r2SCAN ΔSCF run on a-InGaZnO4 cooled at a rate of 3 × 10¹² K/s, metal with a share of the trapped electrons at an O vacancy holding one H (charge -1; with two electrons trapped on metals) (remark: not checked against measurements; a learned potential made the glass; most sites may ionize in a larger cell; some sites include a lasting rearrangement of the glass; most sites are probably less stable than at charge +1) finished: 1σ scatter in ΔEB(Ga 2p) over 14 sites where the atom is Ga = 0.21 eV